{"formula": "Fe2Co3Ge", "sg": "P-3m1", "xc": "r2SCAN+rVV10", "total magnetic moment per atom [Bohr magnetons per atom]": 1.81}
{"formula": "Nb2Co3Ag(010) surface", "sg": "Ama2, no. 40", "case": "slab thickness = 4.1 Å", "xc": "PBEsol", "total magnetic moment per atom [Bohr magnetons per atom]": 0.34}
{"formula": "Co4Pt3Ni", "sg": "Immm", "case": "(010) surface, 7.5 Å film", "xc": "HISS", "remark": "doubtful: the cells may be in different spin or electronic states, so their differences needn't come from the stated change", "total magnetic moment per atom [Bohr magnetons per atom]": 1.27}
{"formula": "CrCoP", "sg": "Pnma", "case": "(010) surface, 7.0 Å film", "xc": "HLE17", "total magnetic moment per atom [Bohr magnetons per atom]": 1.43}
{"formula": "ThCrS3(001) surface", "sg": "Pnma, no. 62", "case": "slab thickness = 8.8 Å", "xc": "r2SCAN", "remark": "not the ground state", "total magnetic moment per atom [Bohr magnetons per atom]": 0.80}
{"formula": "U2N3(0001) surface", "sg": "P-3m1, no. 164", "case": "slab thickness = 17.0 Å", "xc": "r2SCAN", "total magnetic moment per atom [Bohr magnetons per atom]": 0.60}
{"formula": "MnCo3(11-20) surface", "sg": "P-6m2, no. 187", "case": "slab thickness = 6.1 Å", "xc": "PBEsol", "remark": "doubtful: the cells may differ in a second way, such as a distortion that only some of them made, so their differences needn't come from the stated change", "total magnetic moment per atom [Bohr magnetons per atom]": 2.00}
{"formula": "Cu3Co2Pt4", "sg": "C2/m, no. 12", "xc": "r2SCAN", "total magnetic moment per atom [Bohr magnetons per atom]": 0.57}